Within r2SCAN, tetragonal Ba-Sr-Ca-Pd compound BaSr2CaPd (#123) is found to have a bare intraband plasma frequency ħω_p of 2.83 eV, a minimum Drude plasma frequency over polarization directions of 2.71 eV, a lowest plasmon energy ħω_pl of 5.03 eV, a plasmonic figure of merit −ε′/ε″ at 633 nm of 0.53, a solar absorptance at zero transmittance of 43 % and a daylight transmittance of a 10 nm film of 48 %. Within r2SCAN+rVV10, cubic CoHf6Br15 (cobalt hafnium bromide) (#229) is found to have a Vzz(Co) of 0.00 ×10²¹ V/m², a Vzz(Hf) of -11.4 ×10²¹ V/m², a Hf quadrupolar asymmetry parameter ηQ of 0.00, a magnitude of e²qQ/h at the Hf site of 928 MHz and a highest zero-field quadrupole resonance frequency of the Hf nuclei of 199 MHz. Within r2SCAN+rVV10, HgGa2Br8 (C2/m) is found to have a Vzz(Ga) of -3.96 ×10²¹ V/m², a Ga quadrupolar asymmetry parameter ηQ of 0.81, a magnitude of e²qQ/h at the Ga site of 16.4 MHz and a highest zero-field quadrupole resonance frequency of the Ga nuclei of 9.05 MHz. Within r2SCAN + SOC, tetragonal Cr-Fe-Ir compound CrFeIr2 (#123) is found to have a magnetocrystalline anisotropy energy per unit volume of -18.6 MJ/m³ and an E_MAE of -3.1 meV per magnetic atom. monoclinic Sb3O4F (#9) was studied in r2SCAN+rVV10, where its ⟨V_Bader⟩(Sb) equals 20.6 Å³, its ⟨V_Bader⟩(O) equals 14.4 Å³ and its ⟨V_Bader⟩(F) equals 16.2 Å³. monoclinic CuZnPdF6 (copper zinc palladium fluoride) (#15) was studied in r2SCAN+U, where its ⟨V_Bader⟩(Cu) equals 8.8 Å³, its ⟨V_Bader⟩(Zn) equals 8.5 Å³, its ⟨V_Bader⟩(Pd) equals 15.0 Å³ and its ⟨V_Bader⟩(F) equals 12.9 Å³. monoclinic C6H16Cl6HfN2S2 (#14) was studied in r2SCAN+rVV10, where its magnitude of e²qQ/h at the Hf site equals 205 MHz, its highest zero-field quadrupole resonance frequency of the Hf nuclei equals 41.2 MHz, its Vzz(S) equals 17.9 ×10²¹ V/m², its S quadrupolar asymmetry parameter ηQ equals 0.86, its magnitude of e²qQ/h at the S site equals 30.1 MHz and its highest zero-field quadrupole resonance frequency of the S nuclei equals 16.8 MHz. Within r2SCAN+rVV10 shifted to the HSE06 gap, tetragonal ordered Ba0.8Sr0.2Br2 (#87) is found to have a lowest photon energy with direct absorption coefficient α_dir ≥ 1 μm⁻¹ of 6.06 eV, a calculated absorption edge offset above Eg of 0.38 eV, a lowest photon energy with direct absorption coefficient α_dir ≥ 10 μm⁻¹ of 6.44 eV, a 589 nm absorption coefficient due to k-conserving transitions of 0.00 per μm and a theoretical maximum power conversion efficiency of a 0.5 μm thick solar cell from direct absorption of 0.0 %. monoclinic K3NdAs2S8 (#15) was studied in r2SCAN+rVV10 shifted to the HSE06 gap, where its n (λ = 589 nm, E at 30° to a) equals 2.14, its refractive index at 589 nm at 57° to the c axis equals 2.21 and its index of refraction for b-polarized light (589 nm) equals 2.26. cubic Ti6In2CO (#225) was studied in r2SCAN, where its volume-specific absorption cross-section σ_abs/V of a small sphere in H₂O (400–700 nm) equals 12 μm²/μm³ and its volume-specific absorption cross-section σ_abs/V of a small sphere in H₂O (700–1350 nm) equals 5.5 μm²/μm³. monoclinic Am(CN2)Cl (#11) was studied in r2SCAN, where its average partial charge on americium by Bader partitioning equals 2.07 e, its average partial charge on carbon by Bader partitioning equals 1.79 e, its average partial charge on nitrogen by Bader partitioning equals -1.57 e and its average partial charge on chlorine by Bader partitioning equals -0.73 e. monoclinic Pd8Bi2Sb (palladium bismuth antimonide) (#12) was studied in r2SCAN, where its volume-specific absorption cross-section σ_abs/V of a small sphere in H₂O (400–700 nm) equals 19 μm²/μm³ and its volume-specific absorption cross-section σ_abs/V of a small sphere in H₂O (700–1350 nm) equals 4.6 μm²/μm³. Within r2SCAN+rVV10, monoclinic CuP4Se3Cl (#14) is found to have an elastic stiffness constant C11 of 40.4 GPa, an elastic stiffness constant C12 of 5.7 GPa, an elastic stiffness constant C13 of 8.5 GPa, an elastic stiffness constant C22 of 30.6 GPa, an elastic stiffness constant C23 of 11.2 GPa and an elastic stiffness constant C33 of 27.2 GPa. Within r2SCAN, monoclinic Yb(IO3)3 (#14) is found to have an Yb 5d electron count per atom (filled states) of 1.2, a normalized first moment of the occupied Yb 5d projected density of states about the VBM of -3.38 eV, an Yb 4f electron count per atom (filled states) of 13, a normalized first moment of the occupied Yb 4f projected density of states about the VBM of -1.33 eV, an I 5p electron count per atom (filled states) of 2.2 and a normalized first moment of the occupied I 5p projected density of states about the VBM of -4.98 eV. C28H24Cu2N6O12 (P-1) was studied in r2SCAN+rVV10, where its V/N equals 9.3 Å^3/atom. Within r2SCAN+U+rVV10 shifted to the HSE06 gap, monoclinic C18H30Ni2O24Zn (#5) is found to have a lowest photon energy with direct absorption coefficient α_dir ≥ 1 μm⁻¹ of 4.81 eV, a calculated absorption edge offset above Eg of 0.31 eV, a lowest photon energy with direct absorption coefficient α_dir ≥ 10 μm⁻¹ of 4.87 eV, a 589 nm absorption coefficient due to k-conserving transitions of 0.00 per μm and a theoretical maximum power conversion efficiency of a 0.5 μm thick solar cell from direct absorption of 0.0 %.